Formula	Symmetry	Method	Remark	Heat of formation [eV/atom]
LuSc₂InN	No. 123	r2SCAN meta-GGA	-	-1.24
LaNbO4	F-43m	SevenNet-0+D3(BJ) (machine-learned potential)	-	-2.79
InB₄As₂P₃	No. 160	r2SCAN meta-GGA	-	-0.07
CaPdAlSi₂	No. 119	r2SCAN meta-GGA	-	-0.66
Al₇P₄SbAs₂	No. 1	AM05	doubtful: it includes the strain energy of another functional's geometry	-0.41
ZrNiAl-type LaPdSn	-	DFT (PBEsol)	-	-0.97
HfTi₃Ga₄Sb₄	No. 107	PET-OMat-S (machine-learned potential)	-	-0.31
Cs₃AuC₄N₄	No. 161	PET-OMat-S (machine-learned potential)	-	-0.24
BaNi₃Ga₂	No. 191	AM05	-	-0.29
BaScPt₂Zn	No. 119	SevenNet-0 (machine-learned potential)	-	-0.88
Ta₄Mo₅	No. 164	MACE-MPA-0 (machine-learned potential)	-	-0.19
La3GaO	P4/mmm	SCAN+rVV10	-	-1.50
Fe7Al2	P-3m1	optB88-vdW	doubtful: it includes the strain energy of another functional's geometry	-0.18
AsTaO₄	No. 8	vdW-DF-cx	doubtful: it includes the strain energy of another functional's geometry	-2.12
MnFeNi₁₀	No. 12	MACE-MPA-0 (machine-learned potential)	-	-0.07
InGa3As2Sb2	Amm2	HSE06 hybrid DFT	doubtful: it includes the strain energy of another functional's geometry	-0.29
HgBe3Se3Te	P3m1	DFT (PBEsol)	-	-0.45
HfZrSbN	No. 187	r2SCAN-L	-	-1.12
Li₄SnSiS₆	No. 8	HSE06 hybrid DFT	-	-1.09
CdBe₃SeTe₃	No. 38	PET-OMat-S+D3(BJ) (machine-learned potential)	-	-0.37
GaBPSb	No. 24	HSE06 hybrid DFT	-	-0.03
Ag₂SnSTe₂	No. 36	DFT-LDA	-	-0.06
MnPtCoNi5	P4/mmm	r2SCAN meta-GGA	-	-0.12
ordered AlP₀.₅Sb₀.₅	No. 12	PET-OMat-S (machine-learned potential)	-	-0.14